Calculated properties

Formula & Space group & Theory & Real part ε$_1$ of the complex permittivity for 633 nm light & Imaginary part of the dielectric function at 633 nm \\
\hline
CuAgZnGa & F-43m & r²SCAN & -14 & 27 \\